{"compound": "bare Mo(110)", "system": "reaction MoOF4 → MoOF3* + F* at a full inhibitor layer of butanethiol (bound by BuSH → C4H9S* + ½ H2; 5.9 per nm²), less one molecule per cell,, 1.54 nm² cell", "method": "r2SCAN+rVV10", "remark": "the inhibitors move aside, over an unknown barrier", "min of the two reacting Mo-F distances at the TS [Å]": 2.20, "longer reacting Mo-F distance at the transition state [Å]": 2.55, "reacting Mo–Mo distance in the transition state [Å]": 2.53}
{"compound": "gas-phase ion-pair formation e⁻ + TiMeCl3 → TiMeCl2⁺ + Cl⁻ + e⁻", "method": "ωB97M-V//ωB97X-D3(BJ)", "remark": "not checked against measurements", "0 K thermochemical threshold energy [eV]": 8.85}
{"compound": "SiMe3(NHSiMe3) adsorbed on bare NiSi(010), in the setting Pnma, whose b is the shortest axis", "system": "coverage 0.44 × 10¹⁴ cm⁻², molecular state", "method": "r2SCAN+rVV10", "remark": "not checked against measurements; the thin slab distorts; the surface is metastable, as it has a lower form; at best metastable, as a reacted form is lower in r2SCAN+rVV10", "adsorption energy (negative if bound) [eV]": -0.94}
{"compound": "tetragonal hafnium(IV) silicate", "space_group": "I41/amd", "system": "substitutional Mo impurity at the Hf site, atoms exchanged with reservoirs of the pure elements", "method": "rev-vdW-DF2 with HSE06 band edges", "remark": "not checked against measurements", "midgap formation energy [eV]": 7.07, "defect charge state q (E_F at midgap) [e]": 0.00}
{"compound": "Zr + Os system (two neutral atoms in free space)", "system": "unrestricted formalism, lowest electronic state obtained", "method": "scalar-relativistic r2SCAN", "⟨S²⟩(R = 0.8 Å)": 0.55, "⟨S²⟩(R = 0.9 Å)": 0.05, "⟨S²⟩(R = 1 Å)": 0.00, "⟨S²⟩(R = 1.1 Å)": 0.00, "⟨S²⟩(R = 1.2 Å)": 0.06, "⟨S²⟩(R = 1.3 Å)": 0.12}
{"compound": "a free-standing (001) film of 6 cation layers cut from polar orthorhombic (Pca21) Hf0.5Zr0.5O2", "system": "polar axis c, Hf and Zr in alternate planes, 1×2 cell, with 2 × (OH⁻ added on the positive face and H⁺ added on the negative face), doped with 1 Sr for Hf and 1 O vacancy per 53 Å² cell, dopants in the middle layers", "method": "one-shot HSE06 on r2SCAN+rVV10 orbitals and geometries", "remark": "not checked against measurements; the doped film is only metastable; sensitive to the arrangement of H; the k-mesh can miss a band edge", "ionization energy I at the face with positive polarization charge [eV]": 7.24, "ionisation energy I of the surface with negative bound charge [eV]": 6.70, "EA (positive polar face) [eV]": 2.02, "electron affinity χ of the negatively poled surface [eV]": 1.47, "calculated band gap (counting any surface states) [eV]": 5.22}
{"compound": "amorphous In-Ga-Zn oxide (In:Ga:Zn = 2:3:1)", "system": "Ga atom (neighbours O at 1.82, 1.84, 1.86 and 1.89 Å; nearest metal Zn at 2.87 Å; 2.94 Å from the defect) at interstitial H (charge +1; as a hydroxyl; nearest metals Ga at 2.4 Å, Ga at 2.7 Å, In at 2.7 Å, Zn at 2.8 Å and Ga at 2.9 Å)", "method": "HSE06 on r2SCAN geometries", "remark": "such values missed their lab check; a learned potential made the glass", "⁷¹Ga QCC (C_Q) [MHz]": 19.0, "electric field gradient asymmetry parameter": 0.78}
{"compound": "adsorbate-free Cu (111) facet", "system": "O atom (bonded to Ru, and to 3 Cu of the surface; one of 3 alike) of intact adsorbed RuO4, adsorbed at an areal density of 1.14/nm²", "method": "PBEsol ΔSCF on r2SCAN+rVV10 geometries", "remark": "its lab check passed, but had no case like this", "O 1s core-level binding energy relative to E_F (calibrated against one experimental peak) [eV]": 530.04}